clean W(110), C atom (in C8H21N2Si; bonded to 2 H, N and C; C-N 1.46 Å, C-C 1.52 Å; one of 2 alike) of reacted SiH2(NEt2)2 (split into C8H21N2Si (on W) and H (on W)), at a coverage of 0.67/nm² / PBEsol ΔSCF on r2SCAN+rVV10 geometries (remark: not checked against measurements; other products may be lower; the hole is probably overscreened in this small cell; a charge-transfer final state, so the main line may lie higher) / core-level C 1s binding-energy shift (relative to C bonded to 2 H, N and C in gaseous SiH2(NEt2)2, after adding the adsorbate-free surface's work function) -0.30 eV